Computed values

LiYbO2, thin film exposing the (001) face, approximately 7 Å thick, with Fe on the outermost Yb sites by HSE06+SOC (remark: 4f moments left out) => maximum local spin moment 4.164 μB, largest orbital moment magnitude on any atom 0.019 μB
MoTlOCl4 in C2 by PBEsol+SOC => maximum local spin moment 0.767 μB, largest orbital moment magnitude on any atom 0.033 μB
YHBrI, neutral Br vacancy defect in a sheet, 36 atoms/cell by DFT-HSE06 (remark: doubtful: differences from other cells or methods may come from unequal k-meshes, smearings or other settings) => maximum local spin moment 0.058 μB
Mg3IrO6 in R-3 by vdW-DF-C09 (remark: not the ground state; doubtful: the moment doesn't fit the electron count, so bands are partly filled on this k-mesh) => maximum local spin moment 1.343 μB